DFT results

Compound  Symmetry  Case  Method  Remark  Luminescence band width at 300 K for capture of an electron by the defect with charge 0 [eV]
silicon carbodiimide nitride  Aea2  As_{C}  DD-RSH-CAM  a lower state may be missing; this method missed its lab check on levels  0.68